DFT results

Crystal; Space group; System; Theory; Remark; Result
diamond cubic Si; Fd-3m; Bi on Si's site next to a vacancy of Si, net spin 1 μB at charge 0 and 2 μB at charge -1; DD-r2SCAN; "the spin is unsure; may be a broken-symmetry spin state; such values missed their lab check"; "PL band width W(0 K) for electron capture by the 0 state 0.09 eV; PL band width W(0 K) for hole capture by the -1 state 0.10 eV"
4H-SiC; -; Ni atom occupying a Si lattice site, Si(h) site, total magnetization 2 μ_B (q = 0) and 3 μ_B (q = -1); HISS; such values missed their lab check; "PL band width W(0 K) for electron capture by the 0 state 0.36 eV; PL band width W(0 K) for hole capture by the -1 state 0.35 eV"
monoclinic HfO2; P21/c; F on O's site next to interstitial H, on the O site with 3 Hf neighbours at a mean 2.08 Å, net spin 1 μB at charge +1 and 0 μB at charge 0, in a metastable form at charge 0; HSE06 hybrid DFT; "one charge is never the lowest (negative U); a lower electronic state was found; the host also self-traps holes; such values missed their lab check"; PL band width W(0 K) for hole capture by the 0 state 0.48 eV
zinc-blende SiGe; -; Co atom occupying a Si lattice site, alloy with ordered site occupancy, spin-only moment 2 μ_B at charge state -1, 3 μ_B at charge state -2; DD-r2SCAN; such values missed their lab check; "PL band width W(0 K) for electron capture by the -1 state 0.08 eV; PL band width W(0 K) for hole capture by the -2 state 0.07 eV"
wurtzite GaN; P63mc; Rh on Ga's site, net spin 0 μB at charge +2 and 1 μB at charge +1; r2SCAN meta-GGA; such values missed their lab check; PL band width W(0 K) for electron capture by the +2 state 0.40 eV
beta-Ga2O3; C2/m; vacancy of O, on the O site with 3 Ga neighbours at a mean 1.87 Å, net spin 1 μB at charge +1 and 0 μB at charge 0, in a metastable form at charge +1; HISS; "one charge is never the lowest (negative U); the host also self-traps holes; such values missed their lab check"; PL band width W(0 K) for hole capture by the 0 state 0.54 eV
β-Si₃N₄; -; Re atom occupying a Si lattice site, spin magnetic moments of 0 and 1 μB in charge states -3 and -4, respectively; HISS; "one charge is never the lowest (negative U); an unsure charge correction; such values missed their lab check"; PL band width W(0 K) for hole capture by the -4 state 0.53 eV
alpha-Al₂O₃; -; Pd atom occupying an Al lattice site, spin magnetic moments of 0 and 1 μB in charge states +1 and 0, respectively; DD-r2SCAN; such values missed their lab check; "PL band width W(0 K) for electron capture by the +1 state 0.78 eV; PL band width W(0 K) for hole capture by the 0 state 0.75 eV"
m-ZrO₂; -; Re atom occupying a Zr lattice site, spin magnetic moments of 2 and 3 μB in charge states +1 and 0, respectively; r2SCAN meta-GGA; "a lower electronic state was found; the host also self-traps holes; such values missed their lab check"; PL band width W(0 K) for hole capture by the 0 state 0.45 eV
alpha-quartz SiO₂; -; S-vacancy pair (S_O–v_O), spin state with total moment 1 μB for defect charge +1 and 0 μB for defect charge 0, metastable form of the defect at charge +1; HSE06 hybrid DFT; "one charge is never the lowest (negative U); such values missed their lab check"; PL band width W(0 K) for electron capture by the +1 state 0.64 eV
w-AlN; -; C atom occupying a N lattice site, spin state with total moment 0 μB for defect charge +5 and 1 μB for defect charge +4, metastable form of the defect at charge +4; DD-r2SCAN; "it has rearranged away from the named sites; an unsure charge correction; such values missed their lab check"; PL band width W(0 K) for electron capture by the +5 state 0.49 eV
monoclinic ZnGaInO₄; P2/m; Tc atom occupying a Ga lattice site, no cation disorder, net spin moment per supercell 1 μB in charge state +3 and 2 μB in charge state +2; DD-r2SCAN; such values missed their lab check; PL band width W(0 K) for electron capture by the +3 state 0.52 eV
zinc-blende GaAs; F4̄3m; Ru atom occupying a Ga lattice site, spin magnetic moments of 1 and 2 μB in charge states 0 and -1, respectively; r2SCAN meta-GGA; "the spin is unsure; such values missed their lab check"; PL band width W(0 K) for hole capture by the -1 state 0.11 eV
zinc-blende GaP; -; Au atom occupying a Ga lattice site, spin magnetic moments of 1 and 0 μB in charge states -1 and -2, respectively; r2SCAN meta-GGA; such values missed their lab check; "PL band width W(0 K) for electron capture by the -1 state 0.12 eV; PL band width W(0 K) for hole capture by the -2 state 0.12 eV"